crystal, method, remark, result
MoP(10-10) [P-6m2] on top of Cu2ZnSiS4(110) [Pmn21], r²SCAN+rVV10, this method failed a lab check: work of separation, ideal work of separation (W_sep) 0.701 J/m^2
Re on an amorphous Al2O3 substrate, DFT-r2SCAN, a learned potential made the glass; this method failed a lab check: effective work function on HfO₂, WF_eff 4.35 eV
BaNb7O9(001) [P4/mmm] on top of Ru(10-10) [P63/mmc], r²SCAN+rVV10, -, ideal work of separation (W_sep) 2.64 J/m^2; shortest film–substrate distance 2.20 Å; work function of BaNb7O9 minus that of Ru -1.93 eV
"ScAlN2(010) [Pmc21] [wurtzite (10-10)]/SnO2(110) [P42/mnm] interface, coincidence cell 4", r²SCAN+rVV10 with HSE06 band edges, -, VBO (ScAlN2 relative to SnO2) 2.31 eV; CBO (ScAlN2 relative to SnO2) 3.67 eV
Pm-3m PdCu3(110) on F-43m SiC(110), r²SCAN+rVV10, -, shortest film–substrate distance 2.05 Å; interface dipole -0.756 eV
ZrSeS/SnSe van der Waals heterostructure, r²SCAN+rVV10 with HSE06 band edges, "unreliable, as it has next to no gap", CBO (ZrSeS relative to SnSe) -1.25 eV
Sr2B2O5(001) [P21/c] on top of WS2(0001) [P63/mmc], r²SCAN+rVV10, -, ideal work of separation (W_sep) 0.364 J/m^2; shortest film–substrate distance 3.03 Å; interface dipole -0.371 eV
R-3m Y2C(10-14) on P4/nmm BiOF(001), r²SCAN+rVV10, this method failed a lab check: work of separation, ideal work of separation (W_sep) 1.49 J/m^2